Calculated properties

With r²SCAN+rVV10, we obtain for Ti5Te4(110) deposited on indium tantalate (010) a shortest nearest-neighbour distance across the interface of 2.01 Å and a dipole-induced potential shift at the interface of -0.06 eV.
With r²SCAN+rVV10, we obtain for nickel phosphorus trisulfide (001) deposited on La4Ti3O12(0001) a work of interfacial separation of 0.54 J/m2, a shortest nearest-neighbour distance across the interface of 3.26 Å and a dipole-induced potential shift at the interface of 0.21 eV.
Calculations on palladium monotelluride (0001) deposited on copper diselenide (010) with r²SCAN+rVV10 yield a work of interfacial separation of 0.66 J/m2, a shortest nearest-neighbour distance across the interface of 2.50 Å and a work function difference (PdTe minus CuSe2) of -0.33 eV.
With r²SCAN+rVV10 with HSE06 band edges, we obtain for the potassium hexachlorostannate (111)/RbTmS2(0001) heterojunction (remark: 4f levels left out) a barrier height for holes going from K2SnCl6 to RbTmS2 of -3.19 eV and a barrier height for electrons going from RbTmS2 to K2SnCl6 of -2.67 eV.
Calculations on niobium arsenide (101) deposited on lanthanum oxytelluride (103) with r²SCAN+rVV10 yield a shortest nearest-neighbour distance across the interface of 1.92 Å and a dipole-induced potential shift at the interface of 1.83 eV.
Calculations on ScGa2 on InP(110) with r²SCAN with HSE06 band edges (remark: this method failed its lab check) yield an electron injection barrier of 0.13 eV and a hole injection barrier of 1.21 eV.
With r²SCAN, we obtain for the Pt3Si/β-Ga2O3(100) interface an interfacial energy γ of 1.31 J/m2.
Calculations on the Hf2Ga3/aluminum nitride (0001) interface with r²SCAN yield an interfacial energy γ of 2.09 J/m2.
Calculations on a ZnMgSe (Zn fraction 0.75)/ZnS0.375Se0.375Te0.25 heterostructure, strained to GaAs (001) with HSE06 with spin–orbit coupling yield a barrier height for electrons going from Zn0.75Mg0.25Se to ZnS0.375Se0.375Te0.25 of 0.047 eV, a barrier height for holes going from Zn0.75Mg0.25Se to ZnS0.375Se0.375Te0.25 of -0.481 eV, a calculated bandgap of Zn0.75Mg0.25Se of 2.543 eV and a calculated bandgap of ZnS0.375Se0.375Te0.25 of 2.109 eV.
Calculations on Cmcm CaAg(001) on Pm-3m KZnF3(110) with r²SCAN+rVV10 yield a shortest nearest-neighbour distance across the interface of 2.14 Å and a dipole-induced potential shift at the interface of -1.00 eV.
Calculations on YMg(111) deposited on hexagonal molybdenum ditelluride (0001) with r²SCAN+rVV10 yield a shortest nearest-neighbour distance across the interface of 3.01 Å and a dipole-induced potential shift at the interface of -1.47 eV.
With HSE06 with spin–orbit coupling, we obtain for an InGaAs (In fraction 0.1875)/GeSn (Sn fraction 0.03125) heterostructure, strained to Ge (110) (remark: this method failed a lab check: barrier for electrons) a barrier height for electrons going from In0.1875Ga0.8125As to Ge0.96875Sn0.03125 of 0.056 eV.